Computed values

r²SCAN on PBEsol geometries predicts that random substitution of aluminum by titanium in AlNi [Pm-3m, cubic] (2.8 defects per 100 lattice sites, i.e. 6% of the Al sublattice) has an approximate percentage of the projected density of states at E<sub>F</sub> on Ni atoms of 86 %, an approximate percentage of the projected density of states at E<sub>F</sub> on Al atoms of 7 % and an approximate percentage of the projected density of states at E<sub>F</sub> on Ti atoms of 6 %.